r2SCAN gives a-SiO2 with a Be3W overlayer (remark: a learned potential made the glass; the effective work function missed its lab check) an unrelaxed interfacial separation energy per unit area of 1.901 J/m².
r2SCAN gives a-SiO2 with a Nb3Mo overlayer (remark: a learned potential made the glass) an unrelaxed interfacial separation energy per unit area of 1.972 J/m².
r2SCAN gives a-SiO2 with a Zr3Hf overlayer (remark: a learned potential made the glass; the effective work function missed its lab check) an unrelaxed interfacial separation energy per unit area of 2.870 J/m².